compound	symmetry	system	method	remark	geometry-optimised interlayer separation (layers 1 and 2 from the top) [Å]	geometry-optimised interlayer separation (layers 2 and 3 from the top) [Å]	geometry-optimised interlayer separation (layers 3 and 4 from the top) [Å]
TiSi$_{2}$ (titanium disilicide)	Fddd, No. 70	unsupported 1.7-nm-thick nanosheet with (001) faces, made, cell axes a, b, c in order of increasing length, atomic layers: 8, adsorbate: ordered atomic N on the top side, areal density: 5.1 atoms/nm²	DFT (r2SCAN)	magnetic here, unlike the bulk, perhaps spuriously	2.152	2.139	2.129